{"compound": "the (010) surface of monoclinic (P21/c) ZrO2", "system": "with water at a chemical potential of -1.0 eV from a free molecule's energy at 0 K, lowest termination found", "method": "r2SCAN+rVV10", "remark": "this method missed its lab check", "surface energy [J/m²]": 1.05}
{"compound": "the gas-phase reaction Zr(MeCp)Et3 → Zr(MeCp)HEt2 + C2H4", "method": "PBE0-D3(BJ)", "remark": "not checked against measurements", "reaction enthalpy ΔHr at T = 298 K [kJ/mol]": 111.5, "molar reaction entropy Δ_rS_m at 298 K and 1 bar [J/(mol K)]": 141}
{"compound": "wurtzite aluminium nitride", "system": "beryllium on the aluminum site neighboring an aluminum vacancy, M_tot = 1 μ_B at q = -1, M_tot = 0 μ_B at q = -2", "method": "r2SCAN", "remark": "the spin is unsure; may be a broken-symmetry spin state; the pair isn't bound at some charges; such values missed their lab check", "reorganisation energy λ for q = -1, starting at the q = -2 equilibrium geometry [eV]": 0.51, "electron–phonon coupling strength (Huang–Rhys factor) in charge state -1, from the geometry of charge state -2": 6.9, "effective harmonic phonon energy of the q = -1 potential energy curve in the -1/-2 configuration coordinate diagram [meV]": 60, "reorganisation energy λ for q = -2, starting at the q = -1 equilibrium geometry [eV]": 0.49, "electron–phonon coupling strength (Huang–Rhys factor) in charge state -2, from the geometry of charge state -1": 6.3, "effective harmonic phonon energy of the q = -2 potential energy curve in the -1/-2 configuration coordinate diagram [meV]": 63}
{"compound": "two-atom system of uncharged Si and Hf in free space", "system": "lowest electronic state found, relative to the separated-atom limit", "method": "scalar-relativistic PBE0", "remark": "not checked against measurements", "interaction energy at a separation of 0.6 Å [eV]": 780.7, "interaction energy at a separation of 0.7 Å [eV]": 457.5, "interaction energy at a separation of 0.8 Å [eV]": 286.2}
{"compound": "gas-phase dissociative ionization e⁻ + ZnHEt → ZnH + C2H5⁺ + 2 e⁻", "method": "r2SCAN-D4//ωB97X-D3(BJ)", "remark": "not checked against measurements", "thermochemical threshold at 0 K [eV]": 10.90}
{"compound": "amorphous HfF4 model", "system": "ligand transfer F* + HCl → Cl* + HF, which hands Cl to a top Hf atom (originally bonded to 6 F), surface area of 1.39 nm² per cell", "method": "r2SCAN+rVV10", "remark": "one site of one small amorphous model", "r(Cl-Hf) at the TS, bond formed [angstrom]": 2.63, "r(H-F) at the TS, bond formed [angstrom]": 1.34, "r(H-Cl) at the TS, bond broken [angstrom]": 1.42, "r(F-Hf) at the TS, bond broken [angstrom]": 2.02, "ν_imag of the transition state (lower bound) [cm^-1]": 314}
{"compound": "(Y, Li) co-doped anatase TiO2 (1 Y_Ti + 1 Li_i in 8 f.u.)", "system": "minimum-energy configuration among those examined, no residual stress, sp. gr. P1, anatase parent-cell axes (a ≤ b), monodomain at constant strain and 0 K", "method": "PBEsol", "remark": "the same calculation in r2SCAN+rVV10 missed its lab check; functionals give different space groups; the cell is polar, so this may be a frozen ferroelectric's response", "smallest principal component of the static permittivity tensor": 21.7, "intermediate principal static dielectric constant": 38.6, "static relative permittivity εr (maximum principal value)": 77.7}
{"compound": "wolfram", "space_group": "Pm-3n", "system": "vacancy-mediated aluminum diffusion, on the W sublattice, in a pair with one W vacancy", "method": "r2SCAN", "Bader atomic charge of aluminum in the transition-state configuration [e]": 1.84, "magnetic moment of Al at the transition state [Bohr magnetons]": 0.0, "transition-state relaxation volume [Å3]": -7.7, "closest Al-W contact in the saddle-point configuration [angstrom]": 2.54}
{"compound": "Ta4N5", "space_group": "I4/m", "system": "cobalt on the tantalum site, chemical potentials bounded by the elemental phases or spontaneous vacancy formation, competing compounds not considered", "method": "PBEsol on r2SCAN geometries", "remark": "not checked against measurements", "solution energy of Co under Ta-rich conditions, relative to bulk Co [eV]": 3.54, "solution energy of Co under N-rich conditions, relative to bulk Co [eV]": 0.71}
{"compound": "the reaction CH3CH2CH2CH3* → CH3CH2CH2CH2* + H* on Ru(10-11)", "method": "r2SCAN+rVV10//rev-vdW-DF2", "remark": "the same calculation in rev-vdW-DF2 missed its lab check", "energy barrier for the surface reaction from the adsorbed initial state [eV]": 0.56, "Ea,app (from the gas-phase reactant) [eV]": -0.23}
{"compound": "monoclinic hafnium(IV) oxide", "system": "niobium on the hafnium site neighboring an oxygen vacancy, O site in a shell of 3 Hf, mean radius 2.08 Å, charge states +2 and +1 with net moments of 1 μB and 0 μB respectively", "method": "DD-r2SCAN", "remark": "a lower electronic state was found; the host also self-traps holes; such values missed their lab check", "full width at half maximum of the emission band at 0 K for hole capture at charge +1 [eV]": 0.48}
{"compound": "the gas-phase dissociative electron attachment e⁻ + EtC≡CEt → CH3CH2CCCH2⁻ + CH3", "system": "parent molecule: 3-hexyne", "method": "CCSD(T)//ωB97X-D3(BJ)", "remark": "not checked against measurements", "thermochemical threshold at 0 K [eV]": 2.54}